{"formula": "Pt7Ga", "sg": "Fm-3m", "case": "on the lattice of Rh7Ga", "xc": "r²SCAN", "remark": "doubtful", "density of electronic states g(E) within roughly 0.2 eV on either side of the Fermi level [states/eV per atom]": 0.935}